First-principles data

compound, symmetry, case, theory, remark, energy of substitution [eV]
L21 AlFeCo2, -, "iridium substitutional on cobalt (Ir_Co), 1/16 substitution", PET-OMat-S (machine-learned potential), -, -0.22
PdNb2Te6, -, "Sn substituting for Nb in a sheet, 1 in 6", r2SCAN, -, 2.53
tetragonal ZrS, P4/nmm, "palladium substitutional on zirconium (Pd_Zr), 1/16 substitution", LDA, doubtful: it includes the strain energy of another functional's geometry, 1.67
beta-SrGeP2O8, -, "lead substitutional on germanium (Pb_Ge), 1/4 substitution", r2SCAN, -, 3.02